DFT results

We ran PBE+U on CoAs3O9 (space group Cc) and found that its formation energy per atom is -1.5 eV/atom.
We ran PET-OMat-S (machine-learned potential) on PdCo2Fe3 (space group Cmmm) (remark: without LO-TO splitting) and found that its highest optical phonon frequency at Γ is 266 cm⁻¹.
When TaTi (space group Cmmm) is calculated with SevenNet-l3i5 (machine-learned potential), the lowest Γ-point phonon frequency excluding acoustic modes (imaginary reported as negative) is 74.25 cm⁻¹.
When β-TaNO (space group P21/c) (-3% biaxial strain in the (001) plane) is calculated with GGA-PBE, the mh* (harmonic average over directions) is 1.542 m_e, the strain energy is 34.53 meV atom⁻¹ and the average in-plane stress (tensile positive) is -17.28 GPa.